Simulation summary

compound  system  theory  remark  q_Ga (IAO, ground state) [e]
amorphous InGaZn4O7 with an amorphous HfO2 overlayer  Ga atom (bonded to 4 O at 1.83 to 1.88 Å; 3.4 Å from the defect's centre; 4.5 Å into the amorphous InGaZn4O7 from the interface) at N on O's site with added H (charge +6; 4.0 Å into the amorphous InGaZn4O7 from the interface) in a stack  HSE06 hybrid DFT  one small model of the interface; includes a wider rearrangement of the stack; an unsure alignment; atoms move off their sites  1.00
amorphous-Al2O3/β-Ga2O3(-201) stack  Ga atom (bonded to 5 O at 1.86 to 2.02 Å; 2.4 Å from the defect's centre; at the interface) at an O vacancy (charge +2; 0.8 Å into the β-Ga2O3 from the interface) in a stack  HSE06 hybrid DFT  one small model of the interface; the glass has partly ordered; includes a wider rearrangement of the stack  1.16
amorphous Al2O3 on amorphous InGaZnO4  Ga atom (bonded to 4 O at 1.77 to 1.94 Å; 2.7 Å from the defect's centre; 0.5 Å into the amorphous InGaZnO4 from the interface) at an O vacancy (charge +2; 0.2 Å into the amorphous InGaZnO4 from the interface) in a stack  HSE06 hybrid DFT  one small model of the interface; includes a wider rearrangement of the stack  1.14
Si3N4/Al0.25Ga0.75N (polar faces)  Ga atom (bonded to 3 N at 1.95 to 1.97 Å; 1.7 Å from the defect's centre; 0.6 Å into the Al0.25Ga0.75N from the interface at the metal face (0001) of Al0.25Ga0.75N) at an N vacancy (charge +1; 1.2 Å into the amorphous Si3N4 from the interface at the metal face (0001) of Al0.25Ga0.75N) in a stack  HSE06 hybrid DFT  one small model of the interface  0.58